Computed values

LiCuTe (space group I-4c2, No. 120), temperature: 600, bands: hse06, doping: 21 | Boltzmann transport at a constant relaxation time (r2SCAN's bands fitted to HSE06's, with spin-orbit coupling) | thermoelectric power for 10²¹ electrons/cm³ at 600 K assuming a constant relaxation time -85 uV/K | electron transport effective mass at 600 K and a carrier density of 10²¹ cm⁻³ 0.64 m0 | N_v*K* at 600 K for an electron density of 10²¹ cm⁻³ 3.6 | doping-optimized n-type power factor at 600 K for a 10 fs scattering time 28.7 μW/(cm K²) | (S²σ)_max for electron doping along the highest-PF axis (CRTA, τ = 10 fs, T = 600 K) 29.0 μW/(cm K²) | n-type PF_best/PF_worst at 600 K and the optimal doping for the best axis 1.0